First-principles data

amorphous (ZnO)0.455(Ga2O3)0.136(SiO2)0.239(SnO2)0.17 by r2SCAN+rVV10 (remark: a learned potential made the glass) => harmonic heat capacity at 100 K 0.216 J/g·K, harmonic heat capacity at 150 K 0.315 J/g·K, harmonic heat capacity at 200 K 0.392 J/g·K, harmonic heat capacity at 250 K 0.451 J/g·K, harmonic heat capacity at 300 K 0.496 J/g·K, harmonic heat capacity at 400 K 0.558 J/g·K
amorphous (Ga2O3)0.46(ZnO)0.467(SnO2)0.073 by r2SCAN+rVV10 (remark: a learned potential made the glass) => harmonic heat capacity at 100 K 0.212 J/g·K, harmonic heat capacity at 150 K 0.309 J/g·K, harmonic heat capacity at 200 K 0.384 J/g·K, harmonic heat capacity at 250 K 0.441 J/g·K, harmonic heat capacity at 300 K 0.483 J/g·K, harmonic heat capacity at 400 K 0.538 J/g·K
amorphous Co71B29 (at.%) by r²SCAN (remark: a learned potential made the glass) => harmonic heat capacity at 500 K 0.515 J/g·K, harmonic heat capacity at 600 K 0.526 J/g·K
amorphous Si54Li30Al16 oxide by r2SCAN+rVV10 (remark: a learned potential made the glass) => harmonic heat capacity at 100 K 0.298 J/g·K, harmonic heat capacity at 150 K 0.480 J/g·K, harmonic heat capacity at 200 K 0.632 J/g·K, harmonic heat capacity at 250 K 0.756 J/g·K, harmonic heat capacity at 300 K 0.857 J/g·K, harmonic heat capacity at 400 K 1.01 J/g·K